{"formula": "tetragonal K5MnZrNbO5F6", "sg": "P-421m", "xc": "r2SCAN+rVV10", "highest magnetic moment on any atom [μ_B]": 4.15, "saturation magnetization [T]": 0.00, "energetic preference for ferromagnetism over the lowest-lying alternative ordering [meV per magnetic atom]": -39}